DFT-PBEsol predicts that Au2GeO2 (C2/c, monoclinic) has an orientationally averaged effective hole mass (harmonic average) of 0.338 m_e.

DFT-PBEsol gives BaO6PbZr2 (Pmm2, orthorhombic) an orientationally averaged effective hole mass (harmonic average) of 0.694 m_e.

DFT-PBE predicts that high quartz (O2Si) (-1% biaxial strain in the (11-20) plane) (remark: doubtful) has an orientationally averaged effective hole mass (harmonic average) of 3.010 m_e.

DFT-PBEsol predicts that O7ScSi2Y (C2/c, monoclinic) (C2 order with 33% unlike pairs) (remark: doubtful) has an orientationally averaged effective hole mass (harmonic average) of 2.857 m_e.

MS2 gives ordered LiTa0.5Nb0.5O3 (P4/m, tetragonal) an orientationally averaged effective hole mass (harmonic average) of 1.741 m_e.

PBEsol+D3(BJ) predicts that Mg2InAl3O8 (Cm) (-2.4% biaxial strain in the (100) plane) (remark: doubtful) has an orientationally averaged effective hole mass (harmonic average) of 3.876 m_e.

DFT-PBE gives Cd5ZnS6 (Cm) an orientationally averaged effective hole mass (harmonic average) of 0.304 m_e.

PBEsol+D3(BJ) gives Cd2In3GaO8 (R-3m) (remark: doubtful) an orientationally averaged effective hole mass (harmonic average) of 1.540 m_e.

PBE+D3(BJ) gives cristobalite-type BO4P (remark: doubtful) an orientationally averaged effective hole mass (harmonic average) of 3.863 m_e.

DFT (LDA) gives M'-O4TaY an orientationally averaged effective hole mass (harmonic average) of 1.797 m_e.

DFT-PBE predicts that Al2O5Si (Pnnm, orthorhombic) (-2.25% biaxial strain in the (001) plane) has an orientationally averaged effective hole mass (harmonic average) of 3.268 m_e and a mean in-plane stress (negative in compression) of -6.327 GPa.

revTPSS predicts that AgO3Ta (R-3c, rhombohedral) (+1.5% uniaxial strain along [0001]) has an orientationally averaged effective hole mass (harmonic average) of 1.581 m_e, an energy difference ΔE with respect to the unstrained lattice of 1.245 meV/atom and a uniaxial stress (tension positive) of 2.423 GPa.

DFT-PBEsol gives AlNbO4 (P21, monoclinic) (remark: doubtful) an orientationally averaged effective hole mass (harmonic average) of 2.619 m_e.

AM05 gives YScTa2O8 (P2) (+0.8% biaxial strain in the (001) plane) an orientationally averaged effective hole mass (harmonic average) of 2.371 m_e, an energy difference ΔE with respect to the unstrained lattice of 1.154 meV/atom and a mean in-plane stress (negative in compression) of 1.916 GPa.

DFT-PBEsol gives ordered Ba3Si0.5Ge0.5O5 (I-42m, tetragonal) (+0.5% biaxial strain in the (110) plane) (remark: doubtful) an orientationally averaged effective hole mass (harmonic average) of 1.136 m_e.

PBEsol+D3(BJ) predicts that ordered Sn0.5Si0.5O2 (Cmmm, orthorhombic) (+2% biaxial strain in the (001) plane) has an orientationally averaged effective hole mass (harmonic average) of 1.395 m_e.